Simulation summary

With HISS, we obtain for the (010) surface of Fe3Si4 (C2/m) (3.6 Å film) a work function φ of 4.4 eV.
Calculations on the (100) surface of Ti4Nb4Rh (I4/mmm) (9.6 Å film) with SG4 yield a work function φ of 3.4 eV.
With r²SCAN, we obtain for the (11-20) surface of SrCuO6I (P312) (7.7 Å film) a work function φ of 6.1 eV.
Calculations on a film with its surfaces parallel to the (0001) planes of Co2Ir2Ru (≈10-Å-thick layer with the outermost Ir substituted by Cu, indices in the ordered crystal's lattice basis) with optB86b-vdW yield a work function φ of 4.7 eV.
Calculations on the AgGaMgPt(110) surface (F-43m) (film thickness 6.7 Å) with HISS yield a work function φ of 4.4 eV.
With HSE, we obtain for the Al5Ni(11-20) surface (P-3m1) (film thickness 7.0 Å) a work function φ of 4.2 eV.
Calculations on the YZr3(10-10) surface (P63/mmc) (film thickness 11.4 Å) with r²SCAN yield a work function φ of 3.3 eV.
With TM, we obtain for the AlAs2Hf6(10-10) surface (P-62m) (film thickness 6.3 Å) a work function φ of 3.9 eV.
With r²SCAN+SOC, we obtain for the Ge2Pd7Sc(100) surface (I4/mmm) (film thickness 8.0 Å) a work function φ of 4.6 eV.
With HSE, we obtain for the (001) surface of Ca5Pt2 (C2/c) (11.2 Å film) a work function φ of 2.9 eV.
With HSE, we obtain for a (100) film of SrAg2GaSi (about 9 Å thick (on the ordered crystal's own axes), with Pd for the outermost Ag) (remark: doubtful) a work function φ of 3.5 eV.
With HSE, we obtain for the Mo10Ta(110) surface (C2/m) (film thickness 12.4 Å) a work function φ of 3.9 eV.
Calculations on the Au2NiZn3(101) surface (P4/mmm) (film thickness 8.6 Å) with OFR2 yield a work function φ of 4.3 eV.
With WC, we obtain for a film with its surfaces parallel to the (001) planes of GeHf (~10 Å thick, outermost Ge replaced by Pb) a work function φ of 4.0 eV.
With r²SCAN, we obtain for the Co9Ta2W(0001) surface (P-3m1) (film thickness 6.2 Å) a work function φ of 4.8 eV.
Calculations on the (100) surface of PtNi3 (I4/mmm) (7.2 Å film) with optB88-vdW yield a work function φ of 5.1 eV.
Calculations on the MoSiTa(10-10) surface (P-62m) (film thickness 17.9 Å) with r²SCAN yield a work function φ of 4.5 eV.
With r²SCAN+rVV10, we obtain for the Co4Ga3Ta(100) surface (I4/mmm) (film thickness 8.2 Å) a work function φ of 4.7 eV.
Calculations on the Ag3In3Zn(0001) surface (P63/mmc) (film thickness 11.1 Å) with r²SCAN yield a work function φ of 4.2 eV.
With HISS, we obtain for the AgPd2RhSc4(10-10) surface (R-3m) (film thickness 6.7 Å) a work function φ of 3.3 eV.
Calculations on an isolated sheet of Nb2PtS4Se2 (C2/m) (2-layer slab) with SOGGA yield a work function φ of 5.2 eV.
With v2-sregTM, we obtain for the BaBi2In4(100) surface (P42/mnm) (film thickness 9.1 Å) a work function φ of 3.9 eV.
With GGA-PBEsol, we obtain for a (001) film of Ba2Sr2Zn (about 13 Å thick (on the ordered crystal's own axes), with La for the outermost Sr) a work function φ of 2.8 eV.
With GGA-PBEsol, we obtain for the Ge4HfTi(010) surface (Amm2) (film thickness 7.4 Å) a work function φ of 4.6 eV.